First-principles data

DFT (PBE) predicts that B3N2P (space group Imm2) (+4.5% shear strain between [001] and [100]) has a mean nearest-neighbour distance of 1.643 Å, a shortest B–X distance (X in the first shell) of 1.597 Å and a largest B–ligand distance in the first coordination shell of 1.720 Å.